Simulation summary

HSE06 gives LaPdZnGe2 in I-4m2 a mean density of states in a window of roughly ±0.4 eV centred on E_F of 0.200 states/eV per atom.

LDA predicts that Sc2O2ClBr in Pmm2 (remark: doubtful: it includes the strain energy of another functional's geometry) has an E_f of -3.21 eV per atom.

HSE06 predicts that neutral Mg on the Zr site (Mg_Zr) (12-fold site) in MgZr6N in P-1 (24-atom simulation cell, with respect to the elemental phases) (remark: doubtful: it includes the strain energy of another functional's geometry) has a formation energy of 0.79 eV.

r²SCAN gives ZrTi2TaN in P4/mmm a calculated band gap of 0.00 eV.